Task: estimate the ωB97M-V/SMD//B3LYP-D4 result for the fourth intermediate in the aqueous cleavage of the Si-N bond of Si(NH2)2(OH)-NHSiH3 (a cluster model of silicon nitride) by water (3 further explicit waters, in pure water, associative path; at this point: adduct).
Answer: Si-N Wiberg bond order (bond to the leaving group) 0.36, intrinsic atomic orbital charge on the central Si 1.75 e and intrinsic atomic orbital charge on the leaving N -0.93 e

Task: estimate the ωB97M-V/SMD//B3LYP-D4 result for the first intermediate in the aqueous cleavage of the Si-N bond of Si(OH)3-N(SiH3)2 (a cluster model of silicon nitride) by HF with acetic acid (3 further explicit waters, etchant at 1 mol/L, its parts already together, associative path; at this point: adduct).
Answer: Si-N Wiberg bond order (bond to the leaving group) 0.70, intrinsic atomic orbital charge on the central Si 1.87 e, intrinsic atomic orbital charge on the leaving N -1.33 e and Si-F Wiberg bond order (new bond) 0.46

Q: What does ωB97M-V/SMD//B3LYP-D4 give for the third transition state in the aqueous cleavage of the Si-N bond of Si(OH)3-NHBH2 (a cluster model of SiBN) by HF2⁻ (3 further explicit waters, etchant at 1 mol/L, associative path; at this point: Si-N breaks)?
A: The Si-N Wiberg bond order (bond to the leaving group) is 0.19, the intrinsic atomic orbital charge on the central Si is 1.96 e and the intrinsic atomic orbital charge on the leaving N is -0.82 e.

Task: estimate the ωB97M-V/SMD//B3LYP-D4 result for the intermediate in the aqueous cleavage of the Si-N bond of Si(NH2)3-NH2 (a cluster model of silicon nitride) by H2O2 (keeping its O-O bond) (3 further explicit waters, etchant at 1 mol/L, associative path; at this point: adduct).
Answer: Si-N Wiberg bond order (bond to the leaving group) 0.40, intrinsic atomic orbital charge on the central Si 1.72 e, intrinsic atomic orbital charge on the leaving N -0.76 e and Si-O Wiberg bond order (new bond) 0.51

Task: estimate the ωB97M-V/SMD//B3LYP-D4 result for the second transition state in the aqueous cleavage of the Si-N bond of Si(OSi(OH)3)(OH)2-NHSiH3 (a cluster model of nitride with silica on it) by H3PO4 (3 further explicit waters, etchant at 1 mol/L, associative path; at this point: Si-N breaks).
Answer: Si-N Wiberg bond order (bond to the leaving group) 0.18, intrinsic atomic orbital charge on the central Si 1.91 e and intrinsic atomic orbital charge on the leaving N -0.98 e

Task: estimate the ωB97M-V/SMD//B3LYP-D4 result for the second intermediate in the cleavage of the Si–N bond of the SiBN cluster model Si(OH)₃-NHBH₂ by HF₂⁻ in aqueous solution (3 further explicit waters, etchant at 1 mol/L, associative path; at this point: adduct).
Answer: Si-N Wiberg bond order (bond to the leaving group) 0.35, intrinsic atomic orbital charge on the central Si 1.92 e, intrinsic atomic orbital charge on the leaving N -0.84 e and Si-F Wiberg bond order (new bond) 0.53

Q: What does ωB97M-V/SMD//B3LYP-D4 give for the first transition state in the aqueous cleavage of the Si-N bond of Si(NHSiH3)2(NH2)-NHSiH3 (a cluster model of silicon nitride) by OH⁻ (3 further explicit waters, etchant at 1 mol/L, associative path; at this point: Si-O forms)?
A: The Si-N Wiberg bond order (bond to the leaving group) is 0.77, the intrinsic atomic orbital charge on the central Si is 1.71 e, the intrinsic atomic orbital charge on the leaving N is -1.17 e and the Si-O Wiberg bond order (forming bond) is 0.15.

Q: What does ωB97M-V/SMD//B3LYP-D4 give for the first Si-N cleavage intermediate (silicon nitride cluster model SiF₃-NHSiH₃, etchant HF, aqueous) (3 further explicit waters, etchant at 1 mol/L, associative path; at this point: adduct)?
A: The Si-N Wiberg bond order (bond to the leaving group) is 0.74, the intrinsic atomic orbital charge on the central Si is 2.00 e and the intrinsic atomic orbital charge on the leaving N is -1.19 e.

Task: estimate the ωB97M-V/SMD//B3LYP-D4 result for the second saddle point on the path by which water cleaves the Si–N bond of the SiBN model compound Si(OH)₃-NHBH₂ in aqueous solution (3 further explicit waters, in pure water, associative path; at this point: Si-N breaks and H transfer).
Answer: Si-N Wiberg bond order (bond to the leaving group) 0.47, intrinsic atomic orbital charge on the central Si 1.85 e and intrinsic atomic orbital charge on the leaving N -0.92 e

Q: What does ωB97M-V/SMD//B3LYP-D4 give for the first transition state in the aqueous cleavage of the Si-N bond of Si(NHSiH3)3-NH2 (a cluster model of silicon nitride) by HF2⁻ with NH4⁺ (3 further explicit waters, etchant at 1 mol/L, its parts already together, associative path; at this point: Si-F forms)?
A: The Si-N Wiberg bond order (bond to the leaving group) is 0.56, the intrinsic atomic orbital charge on the central Si is 1.75 e, the intrinsic atomic orbital charge on the leaving N is -0.79 e and the Si-F Wiberg bond order (forming bond) is 0.15.

Task: estimate the ωB97M-V/SMD//B3LYP-D4 result for the first intermediate in the aqueous cleavage of the Si-N bond of Si(NH2)2F-NHSiH3 (a cluster model of silicon nitride) by F⁻ with NH4⁺ (3 further explicit waters, etchant at 1 mol/L, its parts already together, associative path; at this point: adduct).
Answer: Si-N Wiberg bond order (bond to the leaving group) 0.73, intrinsic atomic orbital charge on the central Si 1.83 e and intrinsic atomic orbital charge on the leaving N -1.19 e

Q: What does ωB97M-V/SMD//B3LYP-D4 give for the second transition state of the Si-N bond-breaking wet-etch reaction between aqueous HCl and Si(OH)₃-NHSiH₃ (SiN_x cluster model) (3 further explicit waters, etchant at 1 mol/L, its parts already together, associative path; at this point: Si-N breaks)?
A: The Si-N Wiberg bond order (bond to the leaving group) is 0.18, the intrinsic atomic orbital charge on the central Si is 1.75 e and the intrinsic atomic orbital charge on the leaving N is -0.98 e.

Q: What does ωB97M-V/SMD//B3LYP-D4 give for the sixth transition state in the aqueous cleavage of the Si-N bond of Si(NH2)3-NHSiH3 (a cluster model of silicon nitride) by HF with H3PO4 (3 further explicit waters, etchant at 1 mol/L, its parts already together, associative path; at this point: Si-N breaks)?
A: The Si-N Wiberg bond order (bond to the leaving group) is 0.04, the intrinsic atomic orbital charge on the central Si is 1.87 e and the intrinsic atomic orbital charge on the leaving N is -1.03 e.

Q: What does ωB97M-V/SMD//B3LYP-D4 give for the second transition state in the aqueous cleavage of the Si-N bond of Si(NH2)F2-NHSiH3 (a cluster model of silicon nitride) by water (3 further explicit waters, in pure water, associative path; at this point: H transfer)?
A: The Si-N Wiberg bond order (bond to the leaving group) is 0.76, the intrinsic atomic orbital charge on the central Si is 1.87 e and the intrinsic atomic orbital charge on the leaving N is -1.19 e.

Q: What does ωB97M-V/SMD//B3LYP-D4 give for the second transition state of the Si-N bond-breaking wet-etch reaction between aqueous H₃PO₄ and Si(NH₂)₃-NHSi(OH)₃ (SiN_x cluster model) (3 further explicit waters, etchant at 1 mol/L, associative path; at this point: H transfer)?
A: The Si-N Wiberg bond order (bond to the leaving group) is 0.60, the intrinsic atomic orbital charge on the central Si is 1.75 e and the intrinsic atomic orbital charge on the leaving N is -1.07 e.

Task: estimate the ωB97M-V/SMD//B3LYP-D4 result for the fourth transition state in the aqueous cleavage of the Si-N bond of SiF3-N(SiH3)2 (a cluster model of silicon nitride) by F⁻ (3 further explicit waters, etchant at 1 mol/L, associative path; at this point: Si-N breaks).
Answer: Si-N Wiberg bond order (bond to the leaving group) 0.09, intrinsic atomic orbital charge on the central Si 2.02 e and intrinsic atomic orbital charge on the leaving N -1.17 e